{"formula": "MgSn2O5", "sg": "Cmcm", "case": "+2% uniaxial strain along [010], other dimensions held", "xc": "rigid-ion Morse (force field)", "energy relative to the unstrained cell [meV/atom]": 3.863, "uniaxial stress, positive in tension [GPa]": 4.708}
{"formula": "AlGa5N6", "sg": "Cm", "case": "+0.8% equibiaxial strain in (010)", "xc": "GFN1-xTB (tight binding)", "energy relative to the unstrained cell [meV/atom]": 1.009, "mean in-plane stress, positive in tension [GPa]": 1.567}
{"formula": "zinc-blende ZnS", "case": "+1.5% equibiaxial strain in (001)", "xc": "PBEsol", "energy relative to the unstrained cell [meV/atom]": 2.475, "mean in-plane stress, positive in tension [GPa]": 1.322}
{"formula": "Al6AsP2Sb3", "sg": "Cm", "case": "ε_[001] = -1.6%, uniaxial", "xc": "PET-OMAD-S (machine-learned potential)", "energy relative to the unstrained cell [meV/atom]": 1.646, "uniaxial stress, positive in tension [GPa]": -1.329}
{"formula": "SrSbP", "sg": "P4/nmm", "case": "+0.8% equibiaxial strain in (001)", "xc": "PBE+D3", "energy relative to the unstrained cell [meV/atom]": 1.407, "mean in-plane stress, positive in tension [GPa]": 0.914}
{"formula": "Zr3O", "sg": "R32", "case": "sheared by +1.5% between the [0001] and [1-100] axes", "xc": "PET-MAD-S 1.6 (machine-learned potential)", "energy relative to the unstrained cell [meV/atom]": 0.960, "shear stress [GPa]": 1.096}
{"formula": "Hf2BiKO6", "sg": "Pmm2", "case": "ε_[100] = +1.5%, uniaxial", "xc": "PBEsol", "energy relative to the unstrained cell [meV/atom]": 2.047, "uniaxial stress, positive in tension [GPa]": 3.347}
{"formula": "Cr2AgTe4", "sg": "Fd-3m", "case": "+0.5% biaxial strain in the (001) plane", "xc": "PET-OMat-S (machine-learned potential)", "energy relative to the unstrained cell [meV/atom]": 0.264, "mean in-plane stress, positive in tension [GPa]": 0.234}